| compound | space group | system | functional | result |
|---|---|---|---|---|
| wurtzite aluminum nitride | P6_3mc, #186 | wavelength: 193, thickness: 2000, diameter: 80, bias: 5, gap: HSE06, bands: semilocal | HSE06, without spin-orbit coupling | computed photodiode band gap 5.60 eV |
| LiTaIrIn | F-43m, #216 | - | DFT-r2SCAN | magnetization M 0.00 Bohr magnetons per atom |
| Hf3Ti2SnB8 | P3m1, #156 | - | phonons alone in r2SCAN, at 300 K | r2SCAN electron mean free path at 300 K 26.4 nm |
| V2Be3Si | P6_3/mmc, #194 | - | phonons alone in r2SCAN, at 300 K | r2SCAN electron mean free path at 300 K 14.9 nm |